Computed values

Compound	System	Theory	Remark	Solute binding energy at the most stable site relative to a substitutional site in bulk Ir, negative if bound [eV]
Cr at the fcc Ir Σ5 (310)[001] symmetric tilt GB	0.94 nm² per solute atom	r2SCAN	this method missed its lab check	-0.10